Formula  Symmetry  System  Functional  Result
Ag2CuSn  Pmmn  -  r²SCAN  atomic volume 17.3 Å³/atom
AlFe4Hf5  P4/mmm  (110)-oriented surface, 8.8 Å film  PBEsol  ⟨d_NN⟩ 2.602 Å; slab thickness d between the centres of the outermost atoms 6.805 Å; minimum interatomic distance 2.468 Å
Cu3La3Pd  C2  -  HSE12s  DOS within ~0.4 eV of E_F 0.701 states/eV per atom
GeSb2Te4  R-3m  -  r²SCAN  DOS within ~0.2 eV of E_F 0.317 states/eV per atom